Calculated properties

Compound & Theory & Remark & Binding energy of the free neutral atom to the sheet (positive if bound) [eV] \\
\hline
substrate-free 1L 2H-WS2 with one N adatom & HSE06 & the same atoms are lower as another defect; not checked against measurements & 0.66 \\
substrate-free 1L 2H-MoTe2 with one Ti adatom & rev-vdW-DF2 & the same atoms are lower as another defect; not checked against measurements & 2.06 \\
substrate-free 1L 2H-WSe2 with one Co adatom & r²SCAN+rVV10 & not checked against measurements & 1.72 \\
interstitial lithium within the layer of free-standing single-layer 2H-MoSe2 & rev-vdW-DF2 & the same atoms are lower as another defect; not checked against measurements & -1.45 \\
interstitial Cr inside the layer in free-standing monolayer 2H-MoS2 & HSE06 & the same atoms are lower as another defect; not checked against measurements & -1.68 \\